First-principles data

[scalar-relativistic ωB97M-V] single gas-phase pair of neutral F and Tl atoms, lowest-lying state found, central collision (b = 0), energy in the centre-of-mass frame (remark: not checked against measurements): r_min(E = 300 eV) = 0.739 angstrom, r_min(E = 1000 eV) = 0.520 angstrom, r_min(E = 3000 eV) = 0.3528 angstrom